First-principles data

## Zn4YKP4 (space group P-3m1, no. 164)
r2SCAN+rVV10 results
ΔHf: -0.73 eV/atom

## NiLu (space group Pm-3m, no. 221), (110)-oriented surface, spin polarisation off
r2SCAN results
surface energy σ: 1.36 J/m^2

## pyrochlore Ir2La2O7
r2SCAN results
ΔHf: -2.21 eV/atom

## Al3In4N7 (space group P3, no. 143)
r2SCAN+rVV10 results
net magnetic moment μ: 0.00 μ_B/atom

## Zr4In2C3Bi2 (space group P-3m1, no. 164)
r2SCAN+rVV10 results
⟨γ⟩_Wulff: 0.61 J/m^2
Wulff area ratio A_{hkl}/A_total for the dominant form: 68 %
flatness of the equilibrium crystal shape: 4.07
equilibrium crystal shape (ECS) elongation: 1
sphericity of the Wulff shape: 0.65
nanoparticle formation energy (size 5 nm): -0.540 eV/atom

## PtY2 (space group Pnma, no. 62)
r2SCAN results
atomic volume: 25.2 Å³/atom

## AlGa11O18 (space group P3, no. 143)
HISS results
calculated bandgap energy Eg from HISS: 6.07 eV

## Ag3Ge5As4P2 (space group I-42m, no. 121)
r2SCAN results
ΔHf: -0.03 eV/atom

## LuAP (LuAP)
r2SCAN results
r2SCAN full-QHA average linear CTE at 300 K: 7.3 10⁻⁶/K
absolute ratio of negative- to positive-Grüneisen mode contributions to thermal expansion at 300 K, calculated with r²SCAN: 0.00 %

## barium bismuthate (BaBiO3) (space group P-1, no. 2)
PBEsol results
net magnetic moment μ: 0.00 μ_B/atom

## Cu3KO4 (space group Cmmm, no. 65)
r2SCAN+U+rVV10 results
calculated density: 4.38 g/cc

## NbAc2LiO6 (space group P2_1/c, no. 14)
HSE06 results
calculated Eg (direct): 5.12 eV

## V7ZnO17 (space group C2/m, no. 12)
r2SCAN+U results
remark: the magnetic order is undecided
E(lowest non-FM order) − E(FM): 0.0 meV per magnetic atom

## SnCuCsS3 (space group P2_1/m, no. 11)
r2SCAN+rVV10 results
atomic volume: 27.8 Å³/atom

## SnZnSbAs (space group Cc, no. 9)
HSE06 results
calculated Eg (direct): 0.52 eV
bandgap calculated with spin–orbit coupling (SOC): 0.37 eV

## PbBaSeIF (space group P4/nmm, no. 129)
optB86b-vdW results
net magnetic moment μ: 0.00 μ_B/atom

## Au2Mg4O3 (space group P-3m1, no. 164)
r2SCAN results
modulus of elasticity in shear: 63 GPa
Young's modulus E: 162 GPa

## PdNa2Se2 (space group Immm, no. 71)
r2SCAN+rVV10 results
calculated electronic band gap: 0.42 eV

## K2RbSeF (space group Pna2_1, no. 33), (111)-oriented surface
r2SCAN results
surface energy σ: 0.34 J/m^2

## Ca3TeSeS (space group P6_3mc, no. 186)
r2SCAN+rVV10 results
ΔHf: -2.21 eV/atom

## triclinic magnesium pyroborate
derived from a search for surface states (r2SCAN) results
surface-to-bulk band gap ratio (semilocal DFT): 83 %

## Pd6Ac2Si (space group P4mm, no. 99)
r2SCAN results
modulus of elasticity in shear: 29 GPa
Young's modulus E: 79 GPa

## LaThGe2 (space group Cmcm)
r2SCAN results
net magnetic moment μ: 0.00 μ_B/atom

## Co7Tb2B3 (space group P6/mmm, no. 191)
r2SCAN results
remark: 4f moments left out
maximum on-site magnetic moment: 1.95 μB
saturation magnetization: 0.47 T
Fermi-level spin polarization magnitude: 59 %
E(lowest non-FM order) − E(FM): 5 meV per magnetic atom
lab value: saturation moment per atom = 1 μB